First-principles data

At the LAK on r2SCAN geometries level, an In atom (with a share of the trapped electrons; neighbours O at 2.07, 2.22, 2.32, 2.58 and 2.60 Å; nearest metal Ga at 2.69 Å; 1.82 Å from the defect) at an O vacancy (charge 0; the missing O was bonded to 2 In and 1 Ga; nearest metals Ga at 1.2 Å, In at 1.8 Å, In at 2.6 Å, Ga at 3.3 Å and Zn at 3.6 Å) in amorphous InGaZnO4 of low density (5.53 g/cm³) (remark: such values missed their lab check, which had only other elements; a learned potential made the glass) shows a C_Q(¹¹⁵In) of -387 MHz and an EFG asymmetry parameter η of 0.65.